Calculated properties

ZrSi5N8 (space group R-3m, No. 166) was studied in r²SCAN, where its hole effective mass mh* harmonically averaged over directions equals 0.645 mₑ.
Rb2Y2S3O (space group Pm, No. 6) was studied in r²SCAN (remark: doubtful), where its hole effective mass mh* harmonically averaged over directions equals 0.724 mₑ.
Ca3SeTe2 (space group P-6m2) was studied in rev-vdW-DF2, where its hole effective mass mh* harmonically averaged over directions equals 0.410 mₑ, its Hill-averaged shear modulus GH equals 26.03 GPa, its Hill-averaged Young's modulus equals 64.94 GPa, its elastic tensor component C11 equals 75.21 GPa and its elastic tensor component C12 equals 26.22 GPa.
GaAlPSb (space group I212121) was studied in GGA-PBE, where its hole effective mass mh* harmonically averaged over directions equals 0.145 mₑ, its Hill-averaged shear modulus GH equals 36.55 GPa and its Hill-averaged Young's modulus equals 91.10 GPa.
ordered Sc0.25Ga0.25Al0.5N (space group Pm, No. 6) ((010) plane strained biaxially by +1.5%) was studied in revPBE, where its hole effective mass mh* harmonically averaged over directions equals 1.419 mₑ.
Within RPBE+D3, hawleyite (CdS) (+3% biaxial strain in (111), no Poisson relaxation) is found to have a hole effective mass mh* harmonically averaged over directions of 0.344 mₑ. In experiments on unstrained CdS (wurtzite, zincblende), the hole mass is 0.8 m_e (300 K).
HfZr3O8 (space group P-4m2) (+1.6% biaxial strain in the (001) plane) was studied in r²SCAN (remark: doubtful), where its hole effective mass mh* harmonically averaged over directions equals 1.429 mₑ.
ordered In0.5Ga0.5S0.5Se0.5 (space group P-6m2, No. 187) was studied in DFT-LDA, where its hole effective mass mh* harmonically averaged over directions equals 0.259 mₑ.
LaLuAl2O6 (space group Imm2, No. 44) ((100) plane strained biaxially by -1.5%) was studied in GGA-PBE (remark: doubtful), where its hole effective mass mh* harmonically averaged over directions equals 1.785 mₑ.
ordered Ta0.5Nb0.5VO5 (space group Pm, No. 6) was studied in r²SCAN, where its hole effective mass mh* harmonically averaged over directions equals 2.412 mₑ.
trigonal Se (space group P3121) (+2% uniaxial strain along [11-20]) was studied in PBE+D3(BJ) (remark: doubtful: it relaxed to a cell whose proportions differ from the given one's by over 8%), where its hole effective mass mh* harmonically averaged over directions equals 0.252 mₑ, its ΔE vs. the undeformed cell equals 0.558 meV/atom and its uniaxial stress σ (positive in tension) equals 0.391 GPa. When unstrained Se (trigonal, P3121) is measured, the hole mass is 1.4 m_e (density-of-states).
AuScO2 (space group P6_3/mmc, No. 194) ((0001) plane strained biaxially by +1.5%) was studied in revPBE, where its hole effective mass mh* harmonically averaged over directions equals 0.880 mₑ, its ΔE vs. the undeformed cell equals 4.050 meV/atom and its average in-plane stress (σxx + σyy)/2 (tensile > 0) equals 2.884 GPa.
Within DFT-LDA, ordered PbZr0.5Ti0.5O3 (space group I4mm, No. 107) ((001) plane strained biaxially by -0.8%) is found to have a hole effective mass mh* harmonically averaged over directions of 0.493 mₑ.
Within GGA-PBEsol, orthorhombic MgGeN2 (space group Pna21) (+3% uniaxial strain along [010]) is found to have a hole effective mass mh* harmonically averaged over directions of 0.549 mₑ, a ΔE vs. the undeformed cell of 5.732 meV/atom and a uniaxial stress σ (positive in tension) of 5.234 GPa.
LiSbS2 (space group R-3m, No. 166) was studied in DFT-LDA, where its hole effective mass mh* harmonically averaged over directions equals 0.860 mₑ.
LiScAs2O7 (space group C2, No. 5) was studied in GLLB-SC (remark: doubtful), where its hole effective mass mh* harmonically averaged over directions equals 2.042 mₑ.
Within r²SCAN, Ba2SrTi3O9 (space group Cmmm) (at 8 GPa) (remark: doubtful) is found to have a hole effective mass mh* harmonically averaged over directions of 1.149 mₑ.
Within GGA-PBEsol, ordered Ga0.5Al0.5N (space group Pmc2_1, No. 26) is found to have a hole effective mass mh* harmonically averaged over directions of 0.601 mₑ.
YAlO3 (space group Imma, No. 74) was studied in GGA-PBEsol, where its hole effective mass mh* harmonically averaged over directions equals 0.969 mₑ.
Within GGA-PBE, ordered Mg0.5Zn0.5Se (space group R-3m, No. 166) (under uniaxial strain of +1% in the [0001] direction) (remark: doubtful: the gap is so narrow that the bands may be inverted) is found to have a hole effective mass mh* harmonically averaged over directions of 0.590 mₑ.
SbI3 (space group P6_3, No. 173) (under uniaxial strain of -3.6% in the [11-20] direction) was studied in r2SCAN+D3(BJ) (remark: doubtful), where its hole effective mass mh* harmonically averaged over directions equals 2.982 mₑ.
ScBi2FeO6 (space group R3, No. 146) ((0001) plane strained biaxially by +2%) was studied in GGA-PBE (remark: doubtful), where its hole effective mass mh* harmonically averaged over directions equals 3.488 mₑ.
Rb2PbSeSO6 (space group R-3m) (on the lattice of Rb2CdSeSO6) was studied in GGA-PBEsol, where its hole effective mass mh* harmonically averaged over directions equals 3.721 mₑ.
ordered In0.75Al0.25As0.75Sb0.25 (space group Pmm2, No. 25) was studied in r2SCAN+rVV10, where its hole effective mass mh* harmonically averaged over directions equals 0.084 mₑ.